Mo2WAl (Fm-3m), on the lattice of Ti2WAl; r²SCAN; electron-phonon coupling parameter: 0.554; electronic mean free path at T = 300 K: 3.981 nm
A15 V3Ni; GGA-PBEsol; electron-phonon coupling parameter: 0.784; electronic mean free path at T = 300 K: 1.604 nm
B2 RhZn; r²SCAN; electron-phonon coupling parameter: 0.207; electronic mean free path at T = 300 K: 17.68 nm
ordered Ta0.5Nb0.5N (Pmc21); GGA-PBEsol (remark: doubtful); electron-phonon coupling parameter: 0.614; electronic mean free path at T = 300 K: 3.238 nm
Ta3CN2 (Ima2); GGA-PBEsol; electron-phonon coupling parameter: 0.298; electronic mean free path at T = 300 K: 9.436 nm
BaNi2As2 (C2/m); GGA-PBEsol; electron-phonon coupling parameter: 0.574; electronic mean free path at T = 300 K: 3.218 nm
WTi2Ru5 (Fmm2), keeping the WMo2Ru5 lattice; GGA-PBEsol (remark: doubtful); electron-phonon coupling parameter: 1.660; electronic mean free path at T = 300 K: 1.294 nm
PdCuS2 (Pmna), keeping the PtCuS2 lattice; r²SCAN; electron-phonon coupling parameter: 0.219; electronic mean free path at T = 300 K: 9.163 nm
TiNbGe (Pmm2); r²SCAN; electron-phonon coupling parameter: 0.277; electronic mean free path at T = 300 K: 6.377 nm
TaMoW2 (Fm-3m); GGA-PBEsol (remark: doubtful: two programs disagree under PBEsol); electron-phonon coupling parameter: 0.261
RhIr3 (Cmmm); GGA-PBEsol; electron-phonon coupling parameter: 0.402; electronic mean free path at T = 300 K: 7.905 nm
Rh2CuSi (Fm-3m); GGA-PBEsol; electron-phonon coupling parameter: 0.144; electronic mean free path at T = 300 K: 22.64 nm
ZrVMo (Imma); r²SCAN; electron-phonon coupling parameter: 0.544; electronic mean free path at T = 300 K: 3.089 nm
Pt2CdZn (Pmmm), on the lattice of Pt2AgZn; r²SCAN; electron-phonon coupling parameter: 0.165; electronic mean free path at T = 300 K: 33.33 nm
A15 V3Co; r²SCAN; electron-phonon coupling parameter: 0.258; electronic mean free path at T = 300 K: 6.564 nm
Sr2Ag3In (Cm), on the lattice of Ba2Ag3In; GGA-PBEsol; electron-phonon coupling parameter: 0.380; electronic mean free path at T = 300 K: 5.530 nm
TiVSi2 (Pmc21); r²SCAN; electron-phonon coupling parameter: 0.424; electronic mean free path at T = 300 K: 3.350 nm
Nb4W3Al (Pmmm); r²SCAN; electron-phonon coupling parameter: 0.290; electronic mean free path at T = 300 K: 9.298 nm
Ta2W3C5 (Amm2); r²SCAN; electron-phonon coupling parameter: 0.588; electronic mean free path at T = 300 K: 4.005 nm
Ru3Ir (Pmm2), keeping the Ru3Ni lattice; r²SCAN; electron-phonon coupling parameter: 0.382; electronic mean free path at T = 300 K: 9.879 nm
Ta2NbGeSi5 (C2); r²SCAN; electron-phonon coupling parameter: 0.416; electronic mean free path at T = 300 K: 7.321 nm
Ti6In2N (Fm-3m); GGA-PBEsol (remark: doubtful); electron-phonon coupling parameter: 1.662; electronic mean free path at T = 300 K: 1.674 nm
TaMo3CN (Imm2); r²SCAN; electron-phonon coupling parameter: 0.442; electronic mean free path at T = 300 K: 5.294 nm
Mo6GaSb (Pm-3); r²SCAN; electron-phonon coupling parameter: 0.426; electronic mean free path at T = 300 K: 6.506 nm
RhLiCu4 (F-43m); r²SCAN; electron-phonon coupling parameter: 0.237; electronic mean free path at T = 300 K: 9.771 nm
YAuZnIn (F-43m), on the lattice of ScAuZnIn; GGA-PBEsol; electron-phonon coupling parameter: 0.337; electronic mean free path at T = 300 K: 11.38 nm
Sc4CSe3 (Cmmm); r²SCAN; electron-phonon coupling parameter: 0.326; electronic mean free path at T = 300 K: 6.245 nm
NbIrZn (Cmcm); GGA-PBEsol (remark: doubtful); electron-phonon coupling parameter: 0.960; electronic mean free path at T = 300 K: 3.651 nm
Hf3CN2 (Immm), on the lattice of Ti3CN2; GGA-PBEsol; electron-phonon coupling parameter: 0.405; electronic mean free path at T = 300 K: 14.37 nm
Mo2IrNi (Cmmm); r²SCAN; electron-phonon coupling parameter: 0.588; electronic mean free path at T = 300 K: 5.467 nm
Ta3Al2Si4 (C2), keeping the Mo3Al2Si4 lattice; r²SCAN; electron-phonon coupling parameter: 0.131; electronic mean free path at T = 300 K: 32.03 nm
ordered YIn0.5Al0.5 (Amm2); r²SCAN; electron-phonon coupling parameter: 0.400; electronic mean free path at T = 300 K: 3.884 nm